* dried amorphous SiO2, with strained, exposed Si and 1.4 free OH per nm², reaction RuO4 → RuO4* (with its Ru=O added across a bond of the surface's Si, which opens), 1.45 nm² cell, gas at 10 Pa: transition-state theory on rev-vdW-DF2//r²SCAN+rVV10 (remark: this method missed its lab check on sticking probabilities; no saddle was found; one patch of a glass that a learned potential made; the product can fall back, so it assumes a further step that takes 1 s; the slab has a lower form) log10 of the net rate per site in s⁻¹, ignoring competing reactions (150 °C) -5.3, log10 of the net rate per site in s⁻¹, ignoring competing reactions (250 °C) -6.8, log10 of the net rate per site in s⁻¹, ignoring competing reactions (350 °C) -7.8, log10 of the net rate per site in s⁻¹, ignoring competing reactions (450 °C) -8.5